Computed values

DFT (r2SCAN) predicts that Pd$_3$Ba$_5$(010) (space group #12) has a γ$_{surf}$ of 0.39 J m-2.
r²SCAN+rVV10 predicts that SbS(12$\bar{1}$) (space group #14) has a γ$_{surf}$ of 0.20 J m-2.
DFT (r2SCAN) predicts that VIn$_3$O$_6$(12$\bar{3}$2) (space group #148) has a γ$_{surf}$ of 1.12 J m-2.
DFT (r2SCAN) gives Ta$_2$CaO$_6$(101) (space group #62) a γ$_{surf}$ of 1.11 J m-2.
DFT (r2SCAN) predicts that Mo$_3$Cu$_2$Se$_4$(100) (space group #2) has a γ$_{surf}$ of 0.23 J m-2.
r²SCAN+rVV10 gives CaFe2O4-type In$_2$SrO$_4$(101) a γ$_{surf}$ of 1.60 J m-2.
r²SCAN+rVV10 predicts that Pd$_2$Te(210) (space group #62) has a γ$_{surf}$ of 0.72 J m-2.
DFT (r2SCAN) predicts that MoWZr(010) (space group #74) has a γ$_{surf}$ of 3.04 J m-2.
DFT (r2SCAN) predicts that Pt$_5$Er(11$\bar{2}$0) (space group #191) has a γ$_{surf}$ of 1.55 J m-2.
DFT (r2SCAN) gives Ni$_6$Fe$_5$Ge(113) (space group #123) a γ$_{surf}$ of 2.00 J m-2.
DFT (r2SCAN) predicts that HgTh$_2$(001) (space group #140) has a γ$_{surf}$ of 1.06 J m-2.
DFT (r2SCAN) gives ordered In$_2$Sn$_{0.25}$Si$_{1.75}$O$_7$(010) (space group #8) a γ$_{surf}$ of 1.30 J m-2.
DFT (r2SCAN) predicts that TaNiO$_4$(110) (space group #109) has a γ$_{surf}$ of 1.10 J m-2.
r²SCAN+rVV10 predicts that SnHgCu$_2$TeSe$_3$(110) (space group #8) has a γ$_{surf}$ of 0.48 J m-2.
DFT (r2SCAN) predicts that the (10-10) surface of ZrFe6Sn6 (space group P6/mmm) has a γ$_{surf}$ of 1.17 J m-2.
DFT (r2SCAN) predicts that Ga$_8$Zn$_3$Ca$_3$(130) (space group #71) has a γ$_{surf}$ of 0.84 J m-2.